Computed values

| formula | symmetry | case | theory | computed E$_{g}$ [eV] |
|---|---|---|---|---|
| AgCuGeHgSe$_{4}$ | I-4 | +1% isotropic strain within the (100) plane | HSE06 hybrid DFT | 0.38 |
| Ba$_{2}$O$_{3}$Sr$_{2}$ | Cmm2 | - | DFT (PBEsol) | 0.27 |